Within r²SCAN+rVV10, the reaction GeH4(g) + H* → GeH3* + H2(g) (exchange with a surface group; the molecule's Ge atom gives one of its own H atoms to the leaving group, and takes the surface's) at a surface Si atom on Si(110) surface with H termination (1.25 nm² supercell) is found to have a d_Ge-Si (new bond, final state) of 2.39 Å and a d_Ge-H (new bond, final state) of 1.52 Å.